First-principles data

When hexagonal WP (space group P6_3/mmc, hexagonal) (at 2.5 GPa, starting from the NiAs-type structure) is calculated with PET-OMat-S (machine-learned potential), the H − H(WC-type) is 98.82 meV per atom.